Computed values

[HSE06 with spin–orbit coupling] Bi2OS2 in P4/nmm, tetragonal: intrinsic carrier concentration at 300 K = 1.6e+14 cm^-3, intrinsic carrier concentration at 600 K = 1.6e+17 cm^-3, intrinsic carrier concentration at 900 K = 2e+18 cm^-3
[r2SCAN with spin–orbit coupling] MgZn7O8 in Cm: intrinsic carrier concentration at 900 K = 5.9e+15 cm^-3
[r2SCAN with spin–orbit coupling] CdSe in R3m (remark: The undoped crystal's own electrons and holes change the coefficient by 10 μV/K or more up to 10¹⁸ per cm³ at 900 K, and the second set's often at heavier doping and lower temperature too. Those values hang on the gap, and on giving electrons and holes the same relaxation time. r2SCAN usually makes a gap too narrow. HSE06 gives these bands a gap of 1.44 eV): intrinsic carrier concentration at 600 K = 8.9e+14 cm^-3, intrinsic carrier concentration at 900 K = 4.6e+16 cm^-3
[r2SCAN with spin–orbit coupling] Hg3TeS2 in Cc, monoclinic (remark: The undoped crystal's own electrons and holes change the coefficient by 10 μV/K or more up to 10¹⁹ per cm³ at 300 K, up to 10²⁰ at 600 K and up to 10²⁰ at 900 K, and the second set's often at heavier doping and lower temperature too. Those values, of which some even have their sign reversed, hang on the gap, and on giving electrons and holes the same relaxation time. r2SCAN usually makes a gap too narrow): intrinsic carrier concentration at 300 K = 2.2e+18 cm^-3, intrinsic carrier concentration at 600 K = 7.5e+18 cm^-3, intrinsic carrier concentration at 900 K = 1.6e+19 cm^-3
[HSE06 with spin–orbit coupling] BaIn in Cmcm: intrinsic carrier concentration at 300 K = 4.5e+20 cm^-3, intrinsic carrier concentration at 600 K = 5.2e+20 cm^-3, intrinsic carrier concentration at 900 K = 6.3e+20 cm^-3
[r2SCAN with spin–orbit coupling] SnSr2Te2S2 in P21/m, monoclinic (remark: The undoped crystal's own electrons and holes change the coefficient by 10 μV/K or more up to 10¹⁸ per cm³ at 600 K and up to 10¹⁹ at 900 K, and the second set's often at heavier doping and lower temperature too. Those values, of which some even have their sign reversed, hang on the gap, and on giving electrons and holes the same relaxation time. r2SCAN usually makes a gap too narrow. HSE06 gives these bands a gap of 0.87 eV): intrinsic carrier concentration at 300 K = 4.1e+14 cm^-3, intrinsic carrier concentration at 600 K = 2.1e+17 cm^-3, intrinsic carrier concentration at 900 K = 2.4e+18 cm^-3
[HSE06 with spin–orbit coupling] ordered AgIn0.5Ga0.5Te2 in I-42m, tetragonal: intrinsic carrier concentration at 300 K = 3e+14 cm^-3, intrinsic carrier concentration at 600 K = 8.7e+16 cm^-3, intrinsic carrier concentration at 900 K = 9.5e+17 cm^-3
[r2SCAN with spin–orbit coupling] AIS (AgInS2) in Pna21, orthorhombic (remark: The undoped crystal's own electrons and holes change the coefficient by 10 μV/K or more up to 10¹⁸ per cm³ at 900 K, and the second set's often at heavier doping and lower temperature too. Those values hang on the gap, and on giving electrons and holes the same relaxation time. r2SCAN usually makes a gap too narrow. HSE06 gives these bands a gap of 1.61 eV): intrinsic carrier concentration at 600 K = 2.6e+15 cm^-3, intrinsic carrier concentration at 900 K = 1.3e+17 cm^-3
[HSE06 with spin–orbit coupling] SnAg2Te3 in Cmc21, orthorhombic: intrinsic carrier concentration at 300 K = 1.4e+15 cm^-3, intrinsic carrier concentration at 600 K = 2.2e+17 cm^-3, intrinsic carrier concentration at 900 K = 2.4e+18 cm^-3
[r2SCAN with spin–orbit coupling] Si in Ia-3 (remark: The undoped crystal's own electrons and holes change the coefficient by 10 μV/K or more up to 10²⁰ per cm³ at 300 K, up to 10²⁰ at 600 K and up to 10²⁰ at 900 K, and the second set's often at heavier doping and lower temperature too. Those values, of which some even have their sign reversed, hang on the overlap, and on giving electrons and holes the same relaxation time. r2SCAN can close a real gap. HSE06 gives these bands no gap): intrinsic carrier concentration at 300 K = 4.9e+19 cm^-3, intrinsic carrier concentration at 600 K = 8.2e+19 cm^-3, intrinsic carrier concentration at 900 K = 1.3e+20 cm^-3
[HSE06 with spin–orbit coupling] Au2BaSiS4 in I222, orthorhombic: intrinsic carrier concentration at 900 K = 1.1e+15 cm^-3
[r2SCAN with spin–orbit coupling] ZrCu2SeS2 in C2/m, monoclinic (remark: The undoped crystal's own electrons and holes change the coefficient by 10 μV/K or more up to 10¹⁸ per cm³ at 600 K and up to 10¹⁹ at 900 K, and the second set's often at heavier doping and lower temperature too. Those values hang on the gap, and on giving electrons and holes the same relaxation time. r2SCAN usually makes a gap too narrow. HSE06 gives these bands a gap of 1.23 eV): intrinsic carrier concentration at 600 K = 1.1e+17 cm^-3, intrinsic carrier concentration at 900 K = 2.3e+18 cm^-3
[r2SCAN with spin–orbit coupling] AlCuOSe in P4/nmm, tetragonal (remark: The undoped crystal's own electrons and holes change the coefficient by 10 μV/K or more up to 10²¹ per cm³ at 300 K, up to 10²¹ at 600 K and up to 10²¹ at 900 K, and the second set's often at heavier doping and lower temperature too. Those values hang on the overlap, and on giving electrons and holes the same relaxation time. r2SCAN can close a real gap. HSE06 gives these bands no gap): intrinsic carrier concentration at 300 K = 8.3e+20 cm^-3, intrinsic carrier concentration at 600 K = 9.4e+20 cm^-3, intrinsic carrier concentration at 900 K = 1.1e+21 cm^-3
[r2SCAN with spin–orbit coupling] 2H-molybdenum(IV) sulfide (remark: The undoped crystal's own electrons and holes change the coefficient by 10 μV/K or more up to 10¹⁸ per cm³ at 900 K, and the second set's often at heavier doping and lower temperature too. Those values hang on the gap, and on giving electrons and holes the same relaxation time. r2SCAN usually makes a gap too narrow. HSE06 gives these bands a gap of 1.42 eV): intrinsic carrier concentration at 600 K = 6.3e+15 cm^-3, intrinsic carrier concentration at 900 K = 3.5e+17 cm^-3
[hybrid DFT (HSE06)] CuDyGe in P63mc, hexagonal: intrinsic carrier concentration at 300 K = 5.2e+20 cm^-3, intrinsic carrier concentration at 600 K = 5.6e+20 cm^-3, intrinsic carrier concentration at 900 K = 6.2e+20 cm^-3
[r2SCAN with spin–orbit coupling] Hg5Se4S in R3m (remark: The undoped crystal's own electrons and holes change the coefficient by 10 μV/K or more up to 10¹⁹ per cm³ at 300 K, up to 10²⁰ at 600 K and up to 10²⁰ at 900 K, and the second set's often at heavier doping and lower temperature too. Those values, of which some even have their sign reversed, hang on the overlap, and on giving electrons and holes the same relaxation time. r2SCAN can close a real gap. HSE06 gives these bands no gap): intrinsic carrier concentration at 300 K = 3.9e+18 cm^-3, intrinsic carrier concentration at 600 K = 1.2e+19 cm^-3, intrinsic carrier concentration at 900 K = 2.4e+19 cm^-3
[r2SCAN with spin–orbit coupling] In2Sr3O6 in I4/mmm, tetragonal: intrinsic carrier concentration at 900 K = 8.9e+15 cm^-3
[r2SCAN with spin–orbit coupling] CuY2KS4 in Cmcm, orthorhombic (remark: The undoped crystal's own electrons and holes change the coefficient by 10 μV/K or more up to 10¹⁸ per cm³ at 900 K, and the second set's often at heavier doping and lower temperature too. Those values hang on the gap, and on giving electrons and holes the same relaxation time. r2SCAN usually makes a gap too narrow. HSE06 gives these bands a gap of 1.94 eV): intrinsic carrier concentration at 600 K = 1.2e+15 cm^-3, intrinsic carrier concentration at 900 K = 1.2e+17 cm^-3
[r2SCAN with spin–orbit coupling] ZrZnBa2S5 in Cmc21, orthorhombic (remark: The undoped crystal's own electrons and holes change the coefficient by 10 μV/K or more up to 10¹⁸ per cm³ at 900 K, and the second set's often at heavier doping and lower temperature too. Those values hang on the gap, and on giving electrons and holes the same relaxation time. r2SCAN usually makes a gap too narrow. HSE06 gives these bands a gap of 1.78 eV): intrinsic carrier concentration at 600 K = 8.9e+14 cm^-3, intrinsic carrier concentration at 900 K = 9.9e+16 cm^-3
[r2SCAN with spin–orbit coupling] chalcopyrite SnMgSb2 (remark: The undoped crystal's own electrons and holes change the coefficient by 10 μV/K or more up to 10¹⁹ per cm³ at 900 K, and the second set's often at heavier doping and lower temperature too. Those values hang on the gap, and on giving electrons and holes the same relaxation time. r2SCAN usually makes a gap too narrow. HSE06 gives these bands a gap of 0.85 eV): intrinsic carrier concentration at 600 K = 3.3e+16 cm^-3, intrinsic carrier concentration at 900 K = 8.3e+17 cm^-3
[r2SCAN with spin–orbit coupling] Zn2Ca2As3 in C2/m, monoclinic (remark: The undoped crystal's own electrons and holes change the coefficient by 10 μV/K or more up to 10¹⁸ per cm³ at 600 K and up to 10¹⁹ at 900 K, and the second set's often at heavier doping and lower temperature too. Those values hang on the gap, and on giving electrons and holes the same relaxation time. r2SCAN usually makes a gap too narrow. HSE06 gives these bands a gap of 0.80 eV): intrinsic carrier concentration at 300 K = 1.4e+15 cm^-3, intrinsic carrier concentration at 600 K = 5.2e+17 cm^-3, intrinsic carrier concentration at 900 K = 5.1e+18 cm^-3
[r2SCAN with spin–orbit coupling] RhIn3 in P42/mnm (remark: The undoped crystal's own electrons and holes change the coefficient by 10 μV/K or more up to 10²¹ per cm³ at 300 K, up to 10²¹ at 600 K and up to 10²¹ at 900 K, and the second set's often at heavier doping and lower temperature too. Those values, of which some even have their sign reversed, hang on the overlap, and on giving electrons and holes the same relaxation time. HSE06 gives these bands no gap): intrinsic carrier concentration at 300 K = 7.6e+20 cm^-3, intrinsic carrier concentration at 600 K = 8.1e+20 cm^-3, intrinsic carrier concentration at 900 K = 9.2e+20 cm^-3
[HSE06 with spin–orbit coupling] CdPo in F-43m: intrinsic carrier concentration at 300 K = 1.6e+18 cm^-3, intrinsic carrier concentration at 600 K = 5.1e+18 cm^-3, intrinsic carrier concentration at 900 K = 1e+19 cm^-3
[HSE06 with spin–orbit coupling] AuPb2I7 in P-1, triclinic: intrinsic carrier concentration at 600 K = 1.5e+15 cm^-3, intrinsic carrier concentration at 900 K = 1.7e+17 cm^-3
[r2SCAN with spin–orbit coupling] TbIr3B2 in P6/mmm (remark: The undoped crystal's own electrons and holes change the coefficient by 10 μV/K or more up to 10²¹ per cm³ at 300 K, up to 10²¹ at 600 K and up to 10²¹ at 900 K, and the second set's often at heavier doping and lower temperature too. Those values, of which some even have their sign reversed, hang on the overlap, and on giving electrons and holes the same relaxation time. r2SCAN can close a real gap. In the DFT code and without spin-orbit coupling, HSE06 gives these bands no gap): intrinsic carrier concentration at 300 K = 2.5e+21 cm^-3, intrinsic carrier concentration at 600 K = 2.7e+21 cm^-3, intrinsic carrier concentration at 900 K = 2.8e+21 cm^-3
[r2SCAN with spin–orbit coupling] La3Ge3Cl2 in C2/m, monoclinic (remark: The undoped crystal's own electrons and holes change the coefficient by 10 μV/K or more up to 10²¹ per cm³ at 300 K, up to 10²¹ at 600 K and up to 10²¹ at 900 K, and the second set's often at heavier doping and lower temperature too. Those values, of which some even have their sign reversed, hang on the overlap, and on giving electrons and holes the same relaxation time. r2SCAN can close a real gap. HSE06 gives these bands no gap): intrinsic carrier concentration at 300 K = 2.5e+21 cm^-3, intrinsic carrier concentration at 600 K = 2.5e+21 cm^-3, intrinsic carrier concentration at 900 K = 2.5e+21 cm^-3
[r2SCAN with spin–orbit coupling] ordered AgGaTe1.5Se0.5 in C2, monoclinic (remark: The undoped crystal's own electrons and holes change the coefficient by 10 μV/K or more up to 10¹⁸ per cm³ at 900 K, and the second set's often at heavier doping and lower temperature too. Those values hang on the gap, and on giving electrons and holes the same relaxation time. r2SCAN usually makes a gap too narrow. HSE06 gives these bands a gap of 1.11 eV): intrinsic carrier concentration at 600 K = 1.3e+16 cm^-3, intrinsic carrier concentration at 900 K = 2.5e+17 cm^-3
[r2SCAN with spin–orbit coupling] Cu2ZnSiSe2S2 in C2: intrinsic carrier concentration at 900 K = 3e+16 cm^-3
[r2SCAN with spin–orbit coupling] BiAuOS in C2/m (remark: The undoped crystal's own electrons and holes change the coefficient by 10 μV/K or more up to 10²⁰ per cm³ at 300 K, up to 10²⁰ at 600 K and up to 10²⁰ at 900 K, and the second set's often at heavier doping and lower temperature too. Those values hang on the overlap, and on giving electrons and holes the same relaxation time. r2SCAN can close a real gap. HSE06 gives these bands a gap of 0.03 eV): intrinsic carrier concentration at 300 K = 4.7e+19 cm^-3, intrinsic carrier concentration at 600 K = 6.1e+19 cm^-3, intrinsic carrier concentration at 900 K = 8.2e+19 cm^-3
[HSE06 with spin–orbit coupling] BaSb2 in P21/m, monoclinic: intrinsic carrier concentration at 300 K = 1.2e+19 cm^-3, intrinsic carrier concentration at 600 K = 3.8e+19 cm^-3, intrinsic carrier concentration at 900 K = 7.8e+19 cm^-3
[r2SCAN with spin–orbit coupling] ordered W0.5Mo0.5S2 in P-6m2, hexagonal (remark: The undoped crystal's own electrons and holes change the coefficient by 10 μV/K or more up to 10¹⁸ per cm³ at 900 K, and the second set's often at heavier doping and lower temperature too. Those values hang on the gap, and on giving electrons and holes the same relaxation time. r2SCAN usually makes a gap too narrow. HSE06 gives these bands a gap of 1.34 eV): intrinsic carrier concentration at 600 K = 8.1e+15 cm^-3, intrinsic carrier concentration at 900 K = 3.7e+17 cm^-3
[HSE06 with spin–orbit coupling] Sr3SiO in Imma, orthorhombic: intrinsic carrier concentration at 300 K = 5.4e+13 cm^-3, intrinsic carrier concentration at 600 K = 6.4e+16 cm^-3, intrinsic carrier concentration at 900 K = 9.9e+17 cm^-3